Simulation summary

CuTe (space group F-43m) / r²SCAN / bulk modulus 62 GPa
tetragonal BaFe2As2 / GGA-PBEsol (remark: doubtful: it includes the strain energy of another functional's geometry) / energy of formation -0.58 eV per atom
CdSb2TiS6 (space group R3) / SevenNet-l3i5 (machine-learned potential) / energy of formation -0.59 eV per atom
ScAgSe2 (space group P2_12_12_1) / GGA-PBEsol / mean electron mass 0.86 electron masses
Li2Co3TaO8 (space group R-3m), +2% uniaxial strain along [0001], other dimensions held / PET-MAD-S 1.6 (machine-learned potential) / energy relative to the unstrained cell 3.157 meV/atom / uniaxial stress, positive in tension 5.175 GPa
NbW3Se8 (space group Imm2), -4.5% [001] uniaxial strain / PBE+D3(BJ) (remark: doubtful) / density of states within about 0.4 eV of the Fermi level 0.291 states/eV per atom
Sr3BAsO3 (space group P6_3/mmc) / MACE-MPA-0 (machine-learned potential) / shear modulus (Hill average) 39.71 GPa / Young's modulus (Hill average) 97.10 GPa / elastic constant C11 131.1 GPa / elastic constant C12 38.72 GPa / elastic constant C13 24.61 GPa / elastic constant C33 96.21 GPa
AuCo4In3 (space group P-6m2) / GGA-PBEsol / density of states within about 0.2 eV of the Fermi level 1.083 states/eV per atom / spin polarisation near the Fermi level -64.95 % / largest spin moment on one atom 1.897 μB
ordered In0.25Ga0.75Se0.75S0.25 (space group P3m1) / PBE+D3(BJ) / lattice constant a 3.784 Å / lattice constant c 15.89 Å / density 4.994 g/cm³ / mean distance to the nearest neighbour 2.489 Å / shortest distance from Se to its first shell of neighbours 2.477 Å / longest distance from Se to its first shell of neighbours 2.609 Å
A7 Sb, (0001) biaxial strain, ε_∥ = -1.5%, ε_⊥ = 0 / GGA-PBE / calculated band gap 0.00 eV [observed: unstrained Sb (amorphous): band gap = 0.1 eV]
FeC2N2S2 (space group C2/m) / HSE / net moment 0.57 μB per atom
WAs (space group I41md) / LDA / volume 15.8 Å³ per atom
Ga5ScN6 (space group Cm), in the Ga5AlN6 lattice / vdW-DF-C09 / calculated band gap 2.39 eV
W2MoSi6 (space group C222), -0.8% equibiaxial strain in (100) / r²SCAN / volume 13.2 Å³ per atom
FeNiO2 (space group P3m1) / GGA-PBE / largest spin moment on one atom 3.650 μB
Ga4SbAs3 (space group P-43m) / PBEsol+D3(BJ)+SOC / calculated band gap 0.00 eV [observed: GaAs0.75Sb0.25 (alloy, F-43m): band gap = 1.08 eV (film, 300 K, photoemission)]
TaCoAl10 (space group R-3) / LAK / calculated band gap 0.00 eV
HfTa2NbN4 (space group P-6m2), ordered, space group P-6m2, 20% unlike pairs / GGA-PBE / volume 10.9 Å³ per atom
Sc3GaO6 (space group R3) / WC / calculated smallest direct gap 4.394 eV
K2RbBiCl6 (space group Fm-3m) / r²SCAN / density 2.559 g/cm³ / mean distance to the nearest neighbour 3.005 Å / lattice constant a 11.50 Å / mean distance from the Cl site to its 2 nearest neighbours 2.874 Å
Pb3ZrTi2O9 (space group Pm), +1.6% equibiaxial strain in (010) / GGA-PBE (remark: doubtful) / hole mass (harmonic mean over directions) 0.647 m_e
ordered Ge0.25Si0.75O2 (space group Immm), +1.5% equibiaxial strain in (001) / GGA-PBEsol / lowest optical phonon at the zone centre (negative if imaginary) 211.3 cm⁻¹ / mean electronic relative permittivity 3.730 / long-wavelength refractive index (mean over directions) 1.931
CoNiCu (space group I4mm) / GGA-PBEsol (remark: without LO-TO splitting) / top optical phonon 279 cm⁻¹
ordered Zn0.5Cd0.5Rh2O4 (space group F-43m) / GGA-PBE / volume 12.0 Å³ per atom